Simulation summary

Calculations on a neutral H interstitial in Ba2Ca4Bi3F2 (I4/mmm) (33-atom cell, from the pure elements) with vdW-DF3-opt1 (remark: doubtful: it includes the strain energy of another functional's geometry) yield an energy of formation of -1.07 eV.
Calculations on the (010) face of Bi₄S₃Se₃ (Pmc2₁) (11.5 Å thick layer) with HSEsol yield a computed lowest direct bandgap of 2.074 eV.
With HSE06, we obtain for a neutral F vacancy in GdSF (P4/nmm) (24-atom cell, from the pure elements) (remark: doubtful: it includes the strain energy of another functional's geometry) an energy of formation of 6.22 eV.
Calculations on the (001) surface of V10Co (C2/m) (11.1 Å film) with r2SCAN yield an average nearest-neighbor distance of 2.414 angstrom, a geometric slab thickness excluding atomic radii of 9.911 angstrom and a minimum interatomic distance of 2.249 angstrom.
Calculations on the (100) face of Y₅CS₅ (C2/m) (11.5 Å thick layer) with r2SCAN yield an E_vac − EF of 3.24 eV.
Calculations on the point defect Hg(Ag) (5-fold site) in triclinic silver dimolybdate (1 in every 8 substituted) with r²SCAN+rVV10 yield a maximum site-projected spin moment of 0.132 Bohr magnetons.
With r²SCAN+SOC, we obtain for the (112̄0) face of NbPtCu (P6̄m2) (6.5 Å thick layer) an E_vac − EF of 4.80 eV.
Calculations on Sc₆RuP₂ (P31m) with PBEsol yield a density of states within about 0.4 eV of the Fermi energy of 1.027 states/eV per atom.